single Mo-for-Si substitution in the terminating Ni/Si plane of NiSi(111), axes chosen so that b < a < c | RPBE on rescaled rev-vdW-DF2 geometries (remark: the same calculation in rev-vdW-DF2 missed its lab check on pure metals; run without spin, though it may be magnetic; a whole plane shifted sideways, so it may depend on the slab's size; metastable, as a structure with a displaced host atom lies lower) | formation energy of substitutional Mo on the Si site (referenced to the elemental solids): 2.06 eV | solute segregation energy (zero at the corresponding site 4.9 Å deep, negative where this site is more stable): -0.46 eV
Cl-doped Pd(100) (one substitutional dopant, site 3.9 Å below the surface) | rev-vdW-DF2 (remark: this method missed its lab check on pure metals) | ΔE for host + HCl(g) → host with Cl replacing one Pd + ½ H$_{2}$(g) + Pd(s): 1.97 eV
single substitutional Pd impurity in the surface plane of Ir(111) | rev-vdW-DF2 (remark: this method missed its lab check on pure metals) | formation energy of substitutional Pd on the Ir site (referenced to the elemental solids): -0.19 eV | solute segregation energy (zero at the corresponding site 4.4 Å deep, negative where this site is more stable): -0.58 eV
substitutional Zn at a top-layer Si site of the Si-terminated C54-TiSi$_{2}$(111) surface, lattice constants ordered a < b < c | BEEF-vdW on rescaled rev-vdW-DF2 geometries (remark: the same calculation in rev-vdW-DF2 missed its lab check on pure metals; the clean surface is partly reconstructed) | formation energy of substitutional Zn on the Si site (referenced to the elemental solids): 0.32 eV | solute segregation energy (zero at the corresponding site 4.4 Å deep, negative where this site is more stable): -0.63 eV
Ag on Mo's site in amorphous MoN, mean over sites | r2SCAN (remark: not checked against measurements; a learned potential made the glass) | ΔE$_{sub}$, reference: bulk Ag, bulk Mo: 2.80 eV
substitutional aluminum on an molybdenum site in a-MoN, averaged over sites | r2SCAN (remark: not checked against measurements; a learned potential made the glass) | ΔE$_{sub}$, reference: bulk Al, bulk Mo: -0.47 eV
Pt substituting for one Ti atom at a depth of 4.2 Å in Al-terminated γ-TiAl(110), indices given with respect to the four-atom unit cell | RPBE on rescaled rev-vdW-DF2 geometries (remark: the same calculation in rev-vdW-DF2 missed its lab check on pure metals) | formation energy of substitutional Pt on the Ti site (referenced to the elemental solids): -0.88 eV
Mg on Cu's site in amorphous Cu50Ta50, mean over sites | r2SCAN (remark: not checked against measurements; a learned potential made the glass; only 2 sites gave a value) | ΔE$_{sub}$, reference: bulk Mg, bulk Cu: 0.80 eV
Ta-doped stepped Mo(321) (one dopant atom on the Mo site 4.0 Å below the surface) | rev-vdW-DF2 (remark: this method missed its lab check on pure metals) | formation energy of substitutional Ta on the Mo site (referenced to the elemental solids): -0.50 eV
Ge_Ru in RuSi(110) (CsCl type, Ru/Si termination, depth 0.2 Å) | rev-vdW-DF2 (remark: this method missed its lab check on pure metals) | formation energy of substitutional Ge on the Ru site (referenced to the elemental solids): 1.53 eV | solute segregation energy (zero at the corresponding site 4.2 Å deep, negative where this site is more stable): -2.49 eV
Ge_Ni defect 4.3 Å beneath the Al-terminated (100) surface of NiAl | BEEF-vdW on rescaled rev-vdW-DF2 geometries (remark: the same calculation in rev-vdW-DF2 missed its lab check on pure metals; the clean slab may be magnetic; run without spin, though it may be magnetic) | formation energy of substitutional Ge on the Ni site, referenced to solid Ge and ferromagnetic solid Ni: 2.57 eV
Cl in place of one Al atom in the top plane of the Al-terminated Al3Ta(110) surface, Cl relaxes off the site | BEEF-vdW on rescaled rev-vdW-DF2 geometries (remark: the same calculation in rev-vdW-DF2 missed its lab check on pure metals) | ΔE for host + HCl(g) → host with Cl replacing one Al + ½ H$_{2}$(g) + Al(s): -0.11 eV | solute segregation energy (zero at the corresponding site 5.3 Å deep, negative where this site is more stable): -4.11 eV
single substitutional Pt impurity in the surface plane of Cu(100) | RPBE on rescaled rev-vdW-DF2 geometries (remark: the same calculation in rev-vdW-DF2 missed its lab check on pure metals) | formation energy of substitutional Pt on the Cu site (referenced to the elemental solids): -0.43 eV | solute segregation energy (zero at the corresponding site 5.4 Å deep, negative where this site is more stable): 0.18 eV
Ni-doped Rh(110) (one substitutional dopant, site 5.2 Å below the surface) | rev-vdW-DF2 (remark: this method missed its lab check on pure metals) | substitutional incorporation energy of Ni from its ferromagnetic elemental solid, with the displaced Rh placed in solid Rh: 0.15 eV
substitutional Mg on one Si site 5.1 Å below the Si-terminated PtSi(011) surface, axes chosen so that b < a < c | BEEF-vdW on rescaled rev-vdW-DF2 geometries (remark: the same calculation in rev-vdW-DF2 missed its lab check on pure metals) | formation energy of substitutional Mg on the Si site (referenced to the elemental solids): -0.48 eV
Ru in place of one Si atom 2.7 Å below the Si-terminated hexagonal MoSi2(10-11) surface | r2SCAN+rVV10 on rescaled rev-vdW-DF2 geometries (remark: the same calculation in rev-vdW-DF2 missed its lab check on pure metals) | formation energy of substitutional Ru on the Si site (referenced to the elemental solids): 1.57 eV | solute segregation energy (zero at the corresponding site 4.5 Å deep, negative where this site is more stable): -0.72 eV